Relaxed structures from a DFT study of these cases:
- the sublimation Zn4(C4H10NO)4(Me)4(s) → Zn4(C4H10NO)4(Me)4(g) (C4H10NO has SMILES CCN([O-])CC); molecular crystal
- the sublimation 1/4 Zn4(C4H10NO)4(Me)4(s) → ZnC5H13NO(g) (C4H10NO has SMILES CCN([O-])CC); molecular crystal
- solid Zn4(C4H10NO)4(Me)4 (C4H10NO has SMILES CCN([O-])CC); molecular crystal
- gaseous Zn4(C4H10NO)4(Me)4 (C4H10NO has SMILES CCN([O-])CC)
- gaseous ZnC5H13NO, the monomer of Zn4(C4H10NO)4(Me)4 (C4H10NO has SMILES CCN([O-])CC)

They can include metastable forms, forms that only their symmetry keeps from distorting, and reference structures, such as a clean host or a free molecule. Many lattices were held, and may come from another functional.

The crystal (ZnC5H13NO), relaxed in rev-vdW-DF2 with the lattice free:
{"group": "P2_1/c", "cell": {"a": 9.046, "b": 17.209, "c": 19.197, "beta": 102.72}, "sites": [["C", "4e", 0.0016, 0.6084, 0.9686], ["C", "4e", 0.0157, 0.2192, 0.1667], ["C", "4e", 0.0252, 0.1045, 0.2422], ["C", "4e", 0.0767, 0.6765, 0.0137], ["C", "4e", 0.0931, 0.5596, 0.311], ["C", "4e", 0.1293, 0.6009, 0.5161], ["C", "4e", 0.1574, 0.1934, 0.1422], ["C", "4e", 0.1704, 0.5945, 0.1188], ["C", "4e", 0.1855, 0.6057, 0.8062], ["C", "4e", 0.2479, 0.1037, 0.7216], ["C", "4e", 0.2707, 0.0901, 0.9418], ["C", "4e", 0.2815, 0.0852, 0.4221], ["C", "4e", 0.3192, 0.6271, 0.8664], ["C", "4e", 0.32, 0.6169, 0.7093], ["C", "4e", 0.3245, 0.5293, 0.6981], ["C", "4e", 0.3288, 0.588, 0.1042], ["C", "4e", 0.3825, 0.0344, 0.9195], ["C", "4e", 0.4087, 0.6847, 0.2869], ["C", "4e", 0.4098, 0.2054, 0.9139], ["C", "4e", 0.4875, 0.222, 0.9913], ["H", "4e", 0.0105, 0.7298, 0.9976], ["H", "4e", 0.0142, 0.2171, 0.6707], ["H", "4e", 0.0188, 0.1242, 0.5882], ["H", "4e", 0.0232, 0.0867, 0.297], ["H", "4e", 0.0338, 0.5739, 0.4781], ["H", "4e", 0.0698, 0.0029, 0.8029], ["H", "4e", 0.0728, 0.5559, 0.9766], ["H", "4e", 0.0782, 0.6224, 0.8198], ["H", "4e", 0.0886, 0.7017, 0.3718], ["H", "4e", 0.0897, 0.5732, 0.3667], ["H", "4e", 0.0993, 0.5443, 0.0968], ["H", "4e", 0.1091, 0.0944, 0.5196], ["H", "4e", 0.1411, 0.0929, 0.2354], ["H", "4e", 0.1513, 0.1324, 0.1246], ["H", "4e", 0.1561, 0.0646, 0.9293], ["H", "4e", 0.1667, 0.0625, 0.6899], ["H", "4e", 0.1713, 0.2289, 0.0963], ["H", "4e", 0.1793, 0.5941, 0.1769], ["H", "4e", 0.1794, 0.5423, 0.7972], ["H", "4e", 0.1924, 0.6872, 0.0059], ["H", "4e", 0.1949, 0.6359, 0.4853], ["H", "4e", 0.2033, 0.5534, 0.5422], ["H", "4e", 0.208, 0.572, 0.3037], ["H", "4e", 0.2139, 0.5084, 0.6679], ["H", "4e", 0.2151, 0.0322, 0.4259], ["H", "4e", 0.259, 0.2012, 0.1851], ["H", "4e", 0.2851, 0.1439, 0.684], ["H", "4e", 0.2995, 0.1014, 0], ["H", "4e", 0.3043, 0.5999, 0.9163], ["H", "4e", 0.314, 0.6479, 0.6584], ["H", "4e", 0.3279, 0.6905, 0.8744], ["H", "4e", 0.3284, 0.5781, 0.0475], ["H", "4e", 0.3475, 0.0693, 0.748], ["H", "4e", 0.3501, 0.0739, 0.3823], ["H", "4e", 0.356, 0.0031, 0.2487], ["H", "4e", 0.3605, 0.0934, 0.4743], ["H", "4e", 0.3613, 0.0298, 0.861], ["H", "4e", 0.3676, 0.5238, 0.4407], ["H", "4e", 0.3866, 0.5379, 0.1342], ["H", "4e", 0.3899, 0.24, 0.383], ["H", "4e", 0.3956, 0.6405, 0.1225], ["H", "4e", 0.4095, 0.5154, 0.6669], ["H", "4e", 0.4099, 0.7433, 0.0081], ["H", "4e", 0.4128, 0.2448, 0.5184], ["H", "4e", 0.421, 0.6778, 0.345], ["H", "4e", 0.4235, 0.6377, 0.7462], ["H", "4e", 0.428, 0.6061, 0.8568], ["H", "4e", 0.4291, 0.6273, 0.2651], ["H", "4e", 0.4769, 0.6685, 0.4782], ["H", "4e", 0.4815, 0.1689, 0.8876], ["H", "4e", 0.499, 0.5522, 0.56], ["H", "4e", 0.4995, 0.2235, 0.2214], ["N", "4e", 0.0005, 0.1899, 0.2381], ["N", "4e", 0.0831, 0.6654, 0.091], ["N", "4e", 0.1895, 0.6458, 0.7381], ["N", "4e", 0.2604, 0.1655, 0.9033], ["O", "4e", 0.0504, 0.6243, 0.6871], ["O", "4e", 0.1228, 0.2228, 0.2922], ["O", "4e", 0.1597, 0.2142, 0.9344], ["O", "4e", 0.1629, 0.7323, 0.1277], ["Zn", "4e", 0.0563, 0.6654, 0.5867], ["Zn", "4e", 0.1456, 0.1751, 0.3934], ["Zn", "4e", 0.1564, 0.1595, 0.7921], ["Zn", "4e", 0.2101, 0.7289, 0.2386]]}

A free molecule (20 C, 52 H, 4 N, 4 O and 4 Zn atoms), relaxed in rev-vdW-DF2:
84
pbc="F F F"
H 3.333 -3.213 0.262
H 2.841 -4.482 1.408
H 3.804 -3.106 1.981
H 1.763 -0.473 3.919
H 3.488 -0.038 4.001
H 3.02 -1.743 3.841
H 0.843 -3.567 -2.823
H -0.538 -3.793 -3.934
H 0.983 -3.1 -4.536
H -3.347 -1.044 -3.266
H -4.052 -2.663 -3.042
H -2.715 -2.438 -4.186
H -3.061 3.264 2.636
H -3.171 4.259 1.17
H -1.576 3.745 1.78
H -4.515 0.893 2.512
H -3.971 -0.487 3.487
H -3.994 -0.62 1.713
H 1.847 3.872 -2.403
H 0.145 4.3 -2.67
H 0.698 2.646 -3.021
H 2.906 4.063 -0.091
H 4.257 2.979 0.29
H 2.832 3.03 1.359
H 0.887 -3.116 0.969
H 1.382 -2.794 2.642
H 2.708 0.535 1.785
H 3.769 -0.871 1.596
H 0.713 -1.044 -3.249
H -0.786 -1.297 -4.15
H -2.652 -2.218 -1.105
H -1.846 -3.479 -2.057
H -3.757 1.84 0.662
H -2.393 2.437 -0.271
H -2.17 1.335 3.263
H -1.669 -0.287 2.788
H 0.666 3.887 -0.188
H -0.65 2.916 -0.863
H 2.814 2.03 -1.581
H 2.957 0.974 -0.18
H -1.855 -3.169 2.827
H -1.655 -4.173 1.373
H -3.115 -3.18 1.572
H 3.37 -2.486 -2.276
H 4.243 -1.241 -1.357
H 3.376 -0.801 -2.843
H -3.419 1.478 -2.8
H -2.085 1.403 -3.974
H -2.137 2.707 -2.776
H 0.057 2.42 3.934
H 0.75 3.622 2.826
H 1.766 2.319 3.477
O -0.104 -2.033 -0.983
O -2.015 0.023 0.218
O 0.681 0.74 -1.246
O 0.466 -0.658 1.675
C 2.998 -3.4 1.293
C 2.762 -0.72 3.532
C 0.301 -3.131 -3.674
C -3.112 -2.118 -3.212
C -2.621 3.43 1.641
C -3.795 0.063 2.55
C 0.815 3.496 -2.333
C 3.161 3.071 0.311
C 1.687 -2.679 1.587
C 2.807 -0.535 2.019
C -0.157 -1.714 -3.347
C -2.153 -2.418 -2.067
C -2.717 2.199 0.751
C -2.347 0.539 2.522
C 0.433 3.09 -0.914
C 2.554 1.942 -0.512
C -2.025 -3.202 1.738
C 3.329 -1.436 -1.942
C -2.334 1.632 -2.924
C 0.759 2.551 3.093
N 1.738 -1.228 1.255
N -0.935 -1.568 -2.088
N -1.862 1.077 1.213
N 1.074 1.849 -0.394
Zn -1.112 -1.717 0.826
Zn 1.695 -1.048 -0.904
Zn -1.323 0.478 -1.681
Zn 0.263 1.393 1.562

A free molecule (5 C, 13 H, 1 N, 1 O and 1 Zn atoms), relaxed in rev-vdW-DF2:
21
pbc="F F F"
H -0.799 0.016 4.137
H -1.338 -1.679 4.289
H -2.387 -0.476 3.489
H 0.917 2.066 -1.644
H 2.369 2.312 -0.654
H 0.756 2.476 0.084
H 0.555 -0.299 -2.898
H -1.099 -0.857 -3.222
H -0.014 -1.844 -2.206
H 1.925 -0.166 -1.038
H 1.944 0.292 0.673
H -1.054 0.959 -1.427
H -1.783 -0.561 -0.888
O 0.243 -1.547 0.335
Zn -0.535 -1.187 1.949
N 0.05 -0.123 -0.036
C -1.345 -0.796 3.637
C 1.349 1.903 -0.645
C -0.31 -0.816 -2.456
C 1.39 0.426 -0.27
C -0.836 -0.1 -1.211

A free molecule (5 C, 13 H, 1 N, 1 O and 1 Zn atoms), relaxed in rev-vdW-DF2:
21
pbc="F F F"
H -1.882 -0.874 -3.641
H -2.828 -0.929 -2.128
H -1.681 -2.241 -2.511
H 2.559 -2.373 0.924
H 2.135 -1.61 -0.626
H 0.878 -2.446 0.337
H -2.049 1.486 0.658
H -0.963 2.55 -0.289
H -1.446 3.009 1.361
H 1.162 -0.725 2.161
H 2.376 0.133 1.161
H 0.909 2.105 1.32
H -0.183 1.085 2.308
O 0.863 0.704 -0.809
Zn -0.468 -0.212 -1.663
N 0.371 0.232 0.506
C -1.853 -1.158 -2.58
C 1.777 -1.81 0.393
C -1.178 2.159 0.715
C 1.472 -0.512 1.124
C 0.029 1.428 1.281
